First-principles data

crystal; space group; case; theory; remark; result
CrB-type ZrAl; Cmcm; r2SCAN structure, axes a < c < b; LAK + Boltzmann transport with a constant mean free path; "the same calculation in r2SCAN missed its lab check; so anisotropic that a polycrystal's value can lie far from the mean"; "effective carrier density derived from the magnitude of the averaged Hall coefficient at 295 K 1.29 ×10²² cm⁻³; carrier Hall mobility normalised to a mean free path of 1 nm at 295 K 3.71 cm2/V·s"
ZrCuGa; P63/mmc; -; PBEsol; "not checked against measurements; the lattice has imaginary phonons at 295 K in one or more functionals"; "Fermi surface area (both spin channels included) 30.2 Å⁻²; vF (Fermi-surface average) 4.04 ×10⁵ m/s; Fermi-level DOS per atom 0.885 states/(eV atom)"
the aqueous conversion of [Ce(C3H2O4)(OH)(H2O)6] (dodecahedral, doublet, ligand bound by 1 carboxyl O) to [Ce(C3H2O4)(OH)(H2O)4] (capped octahedral, doublet, ligand bound by 2 carboxyl O); -; "balanced by liquid water; ligand, in any protonation state: malonate"; r²SCAN-D4/SMD//B3LYP-D4 with no outer waters; "not checked against measurements; Ce's f orbital was held fixed, which can move it by several kJ/mol"; standard free energy change ΔG° at 25 °C -6.8 kJ mol⁻¹
diamond cubic Si; Fd-3m; Fe on Si's site, charge -1, spin 5/2, about Td symmetry, nucleus: Fe with 4 Si at 2.39 Å, part of the defect and with the most spin; DD-PBE0 on HSE06 geometries; -; Voronoi spin population of the atom 3.589 electrons
uncoated TiN(100) substrate; -; ordered monolayer of the phosphonic acid C4H11O3P (R-PO(OH)2 → RPO3* + H2, R = butyl); rev-vdW-DF2; "not checked against measurements; a small difference, which magnifies errors"; "reaction energy ΔEr per molecule inserted into the monolayer (from 3.20 to 3.74 molecules/nm², negative if downhill) -0.7 eV; reaction energy ΔEr per molecule inserted into the monolayer (from 3.74 to 4.48 molecules/nm², negative if downhill) -2.2 eV"
NH3_ads + Cl_ads → NH2_ads + HCl_ads over PtSi(011) with Si termination (cell axes b < a < c); -; -; harmonic transition-state theory on rev-vdW-DF2; this method missed its lab check on barriers; "lg(kf/s⁻¹) at 200 °C, site-normalised, unit coverages 1.4; lg(kf/s⁻¹) at 300 °C, site-normalised, unit coverages 3.7; lg(kf/s⁻¹) at 400 °C, site-normalised, unit coverages 5.3; log10 of the reverse rate coefficient in s⁻¹ per surface site at 300 °C, for unit coverages of the reacting species 12.3"
hydrogenated amorphous SiC with 42 atomic percent hydrogen (simulated as Si40C44H60); -; reaction Si-Si + H2O → Si-OH + H-Si of one molecule with one Si-Si bond, at one 2.4 Å bond picked as typical, with the attacked Si bonded to 1 H, 1 C and 2 Si, and the leaving Si to 3 C and 1 Si at angles of 89°, 111° and 119° to the bond; r²SCAN+rVV10; the glass is a bond-switching model; "zero-point energy correction to the pre-reaction complex energy (relative to the free gas and the empty glass) 0.07 eV; zero-point energy correction to the transition-state energy relative to the free gas and the empty glass 0.01 eV; ZPE correction to the reaction energy (from the gas-phase molecule and pristine glass) 0.06 eV"
IGZO (InGaZnO4); P2/m; vacancy on the oxygen sublattice, with its cations ordered, in its lowest form at each charge; HSE06; not checked against measurements; "minimum principal component of the elastic dipole tensor for q = 0 (positive = expansive) -7.8 eV; intermediate eigenvalue of the elastic dipole tensor in charge state 0 (positive for lattice expansion) -7.7 eV; P1 in the 0 charge state (elastic dipole principal values ordered P1 ≥ P2 ≥ P3, positive for dilatation of the crystal) -1.8 eV"
gaseous ZrCp(NH2); -; name: amido(cyclopentadienyl)zirconium; ωB97M-V//ωB97X-D3(BJ); a ground state's spin is unsure; "Zr 5s character of the excess-electron orbital in the relaxed anion 54 %; Zr 4d character of the excess-electron orbital in the relaxed anion 32 %; contribution from outside the free atoms' occupied shells to the extra electron's orbital in the optimised anion 12 %; root-mean-square (RMS) radius of the orbital occupied by the extra electron in the geometry-optimized anion 2.7 Å"
0.25 ML O(hcp)/Ru(0001)-(2×2); -; C atom (bonded to O and S, and to 3 Ru of the surface) of intact adsorbed COS, coverage 0.99 per nm²; r²SCAN+rVV10; "partly dissociated, with a bond stretched by over 18%; at best metastable, as a reacted form is lower"; "C–O bond length 1.25 Å; C–S bond length 1.84 Å; shortest C(adsorbate)–Ru(surface) bond length 2.02 Å; length of the longest bond from carbon to surface ruthenium 2.45 Å; perpendicular height above the outermost heavy atom of the adsorbate-free substrate 0.4 Å"
surface decomposition of CH2NHC* to CH2NC* + H* on the Si termination of CoSi2(111); -; -; r²SCAN+rVV10//rev-vdW-DF2; the same calculation in rev-vdW-DF2 missed its lab check; barrier height from the adsorbed reactant to the transition state 1.46 eV
tin at the coincidence-lattice interface of molybdenum (110) with the aluminum-terminated (0001) face of α-phase Al2O3; -; one solute atom per 0.77 nm², matched at 11:4 surface cells, rotated by 7.1°, Al2O3 strained by 2.4% and -3.9%; PBEsol; "not checked against measurements; an idealized interface, with no sites tried inside the Al2O3; the cell's two interfaces act on each other across the thin layer"; lowest segregation energy, referenced to a substitutional site in bulk Mo (negative values favour segregation) -1.14 eV